Calculated properties

Formula	Space group	Case	Method	Remark	Result	experiment
ZrNb3Fe8	I-42d	(112) surface	r2SCAN	-	surface energy 2.59 J/m²	-
Nb6Sn5	P63/mmc	-	r2SCAN	-	magnetic moment 0.00 μB per atom	-
RbSbO3	Pn-3	-	r2SCAN	-	volume 15.5 Å³ per atom	-
tetragonal Zn₄SiN₄	No. 137	-	r2SCAN	-	magnetic moment 0.00 μB per atom	-
ZrO2	P42/nmc	no spin	r2SCAN	-	formation energy -3.71 eV per atom	ZrO2 (baddeleyite, P21/c): formation enthalpy = -258.2 kcal/mol
hexagonal Cu₉In₅	No. 187	-	r2SCAN	-	volume 15.8 Å³ per atom	-
monoclinic CoCu₂GeAs₃	No. 7	-	r2SCAN+rVV10	-	magnetic moment 0.00 μB per atom	-
ZrSnGe	P4/mmm	-	r2SCAN	-	density 6.63 g/cm³; energy above competing phases 271 meV/atom; cohesive energy 4.59 eV/atom; states at Fermi level 0.47 per eV per atom	-
cubic NaFeAlH₆	No. 216	-	r2SCAN	the crystal is unstable	mean energy to give off all its H2 -0.19 eV per molecule	-
cubic V₈Ru₁₆ZnGe₇	No. 225	-	r2SCAN	-	bulk modulus 258 GPa	-
orthorhombic FePtSi₂	No. 26	-	PBEsol	-	magnetic moment 0.00 μB per atom	-
triclinic LiLu(NO₃)₃Cl	No. 1	-	HSE06	-	volume 16.5 Å³ per atom	-